Calculated properties

With r2SCAN+U, we obtain for Ba2NiUO6 (Fm-3m) a density of 7.61 g/cm^3 and a decomposition energy ΔEd (compound minus competing phases) of -11 meV/atom.
Calculations on RbBaSb (P6₃/mmc) with DFT (r2SCAN) yield a density of 4.70 g/cm^3, a decomposition energy ΔEd (compound minus competing phases) of -50 meV/atom and a cohesive energy Ec of 2.78 eV per atom.
Measurements on B2O3 (amorphous) find a density of 1850 kg/m³. Measurements on B2O3 (phase not stated) find a cohesive energy of 3145.7 kJ/mol (298.15 K, enthalpy of atomisation at 298 K). With DFT (r2SCAN), we obtain for B₂O₃ (Imm2) a density of 3.14 g/cm^3, a decomposition energy ΔEd (compound minus competing phases) of 60 meV/atom and a cohesive energy Ec of 6.66 eV per atom.
Calculations on AgMn₄O₈ (P2/m) with DFT (r2SCAN) yield a density of 5.53 g/cm^3, a decomposition energy ΔEd (compound minus competing phases) of 9 meV/atom and a cohesive energy Ec of 4.81 eV per atom.
With DFT (r2SCAN), we obtain for Y₂Ru₃Ge (R3̄m) a density of 8.60 g/cm^3, a decomposition energy ΔEd (compound minus competing phases) of 85 meV/atom, a cohesive energy Ec of 5.64 eV per atom and a DOS at the Fermi level of 0.71 per eV per atom.
Calculations on Cu₂ZnGe₅P₈ (C2) with r2SCAN+rVV10 yield a density of 4.36 g/cm^3, a decomposition energy ΔEd (compound minus competing phases) of 4 meV/atom and a cohesive energy Ec of 3.83 eV per atom.
With r2SCAN+rVV10, we obtain for Ag₃PSe₄ (I4̄2m) a density of 5.64 g/cm^3, a decomposition energy ΔEd (compound minus competing phases) of 41 meV/atom and a cohesive energy Ec of 3.09 eV per atom.
Calculations on LuPtP (F-43m) with HSEsol yield a density of 11.98 g/cm^3 and a decomposition energy ΔEd (compound minus competing phases) of 352 meV/atom.